Crystal, Symmetry, System, Functional, Remark, "E_b(solute–vacancy), with E_b > 0 for attraction [eV]"
TiSi, Pnma, "Cr migration by the vacancy mechanism, on Ti's site, paired with a vacancy of Ti, axes b < c < a", DFT-r2SCAN, not checked against measurements, 0.23
trigonal CTa2, No. 164, "magnesium diffusing by the vacancy mechanism, Ta-site substitutional–vacancy pair, vacancy also on the Ta site", RPBE on r2SCAN geometries, not checked against measurements, 0.81
hexagonal NV, No. 187, "scandium diffusing by the vacancy mechanism, replacing vanadium, with a vanadium-site vacancy as its partner", optB86b-vdW on r2SCAN geometries, not checked against measurements; a structure wasn't relaxed in its final electronic state, 0.66
hexagonal NTa, No. 187, "calcium diffusing by the vacancy mechanism, Ta-site substitutional–vacancy pair, vacancy also on the Ta site", DFT-r2SCAN, not checked against measurements; a structure wasn't relaxed in its final electronic state, 0.99
MoSi2, I4/mmm, "Pd migration by the vacancy mechanism, on Si's site, paired with a vacancy of Si", optB86b-vdW on r2SCAN geometries, not checked against measurements; may not be converged with the cell's size, 0.05
cubic CHf, No. 225, "osmium diffusing by the vacancy mechanism, Hf-site substitutional–vacancy pair, vacancy also on the Hf site", DFT-r2SCAN, not checked against measurements, 1.18
cubic NZr, No. 225, "indium diffusing by the vacancy mechanism, N-site substitutional–vacancy pair, vacancy also on the N site", PBEsol on r2SCAN geometries, not checked against measurements, 0.19
tetragonal Si2W, No. 139, "yttrium diffusing by the vacancy mechanism, W-site substitutional–vacancy pair, vacancy also on the W site", PBEsol on r2SCAN geometries, not checked against measurements; may not be converged with the cell's size, 0.25
Ni2Al3, P-3m1, "Si migration by the vacancy mechanism, on Al's site, paired with a vacancy of Al", RPBE on r2SCAN geometries, not checked against measurements, 0.12
hexagonal NbSi2, No. 180, "manganese diffusing by the vacancy mechanism, Nb-site substitutional–vacancy pair, vacancy also on the Nb site", optB86b-vdW on r2SCAN geometries, not checked against measurements, 0.32
HfN, Fm-3m, "Fe migration by the vacancy mechanism, on Hf's site, paired with a vacancy of Hf", DFT-r2SCAN, not checked against measurements, -0.01
cubic NTi, No. 225, "rhodium diffusing by the vacancy mechanism, Ti-site substitutional–vacancy pair, vacancy also on the Ti site", optB86b-vdW on r2SCAN geometries, not checked against measurements, 0.43
hexagonal Re, No. 194, "potassium diffusing by the vacancy mechanism, Re-site substitutional–vacancy pair, vacancy also on the Re site", PBEsol on r2SCAN geometries, not checked against measurements; may not be converged with the cell's size, 1.85
tetragonal Al3Ru2, No. 139, "bismuth diffusing by the vacancy mechanism, begun from Bi on an Ru site and an Ru vacancy, lowest pair configuration with Bi relocated to an Al site", optB86b-vdW on r2SCAN geometries, not checked against measurements; the host rearranges differently round the pair and the lone vacancy, 0.65
cubic AlIr, No. 221, "scandium diffusing by the vacancy mechanism, Al-site substitutional–vacancy pair, vacancy also on the Al site", RPBE on r2SCAN geometries, not checked against measurements, 0.00
cubic AlSc, No. 221, "rhenium diffusing by the vacancy mechanism, begun from Re on an Sc site and an Sc vacancy, lowest pair configuration with Re relocated to an Al site", PBEsol on r2SCAN geometries, not checked against measurements; the host rearranges differently round the pair and the lone vacancy, 0.94